Computed values

CaBi2Ta2O9 (I4/mmm), (101) slab | DFT-r2SCAN (remark: perhaps lowered by a distortion) | surface formation energy: 0.93 J m-2
AlICl2 (C2/m), (22-1) slab | r2SCAN+rVV10 | surface formation energy: 0.09 J m-2
Ca2Ga3Ge (Pmm2), (010) slab | DFT-r2SCAN | surface formation energy: 1.08 J m-2
Mn3Pd7 (Cmmm), (151) slab | r2SCAN+rVV10 | surface formation energy: 1.84 J m-2
ordered Ta0.5Nb0.5O2 (I41md), (310) slab | DFT-r2SCAN (remark: may be polar) | surface formation energy: 1.23 J m-2
Mo5SiB2 T2 phase, (112) slab | DFT-r2SCAN | surface formation energy: 2.90 J m-2
HfZr2Si2 (P4/mbm), (100) slab | DFT-r2SCAN | surface formation energy: 2.21 J m-2
SrZr(BO3)2 (R-3), (10-17) surface | DFT-r2SCAN (remark: perhaps lowered by a distortion) | surface formation energy: 0.79 J m-2
YCu2Sb2 (P4/nmm), (102) slab | r2SCAN+rVV10 (remark: perhaps lowered by a distortion) | surface formation energy: 0.55 J m-2
Ti5Sn2 (C2/m), (401) slab | DFT-r2SCAN | surface formation energy: 1.61 J m-2
In2Sb4S9 (P-3c1), (10-12) slab | r2SCAN+rVV10 (remark: perhaps lowered by a distortion) | surface formation energy: 0.26 J m-2
ordered NiSn0.25Ge0.75 (Imm2), (001) slab, treated as non-magnetic | DFT-r2SCAN | surface formation energy: 1.28 J m-2
ZrW7 (P4/mmm), (312) slab | r2SCAN+rVV10 | surface formation energy: 3.77 J m-2
Pd5Si (C2/m), (001) surface | DFT-r2SCAN | surface formation energy: 1.57 J m-2
BaZn2Sb2 (Pnma), (101) slab | DFT-PBEsol | surface formation energy: 0.53 J m-2
SrZnF4 (I41/a), (123) slab | DFT-r2SCAN (remark: perhaps lowered by a distortion) | surface formation energy: 0.58 J m-2
ThMo2Si2C (P4/mmm), (100) surface | DFT-r2SCAN | surface formation energy: 2.07 J m-2
MnNi6Ge (Fm-3m), (100) slab | DFT-r2SCAN | surface formation energy: 2.27 J m-2
Al4C2SeS (I-4), (112) slab | DFT-r2SCAN | surface formation energy: 1.44 J m-2
Zr4CuP (P4/mcc), (221) slab | DFT-r2SCAN | surface formation energy: 1.93 J m-2
GdTiO3 (Pnma), (100) slab | r2SCAN+rVV10 | surface formation energy: 1.56 J m-2
MnCo2Ga4 (P4/mmm), (312) surface | DFT-r2SCAN | surface formation energy: 1.56 J m-2
Rb2Zn3SiP4 (C222), (010) slab | r2SCAN+rVV10 | surface formation energy: 0.43 J m-2
Ba2ZnTeO6 (Fm-3m), (110) slab | DFT-r2SCAN | surface formation energy: 1.07 J m-2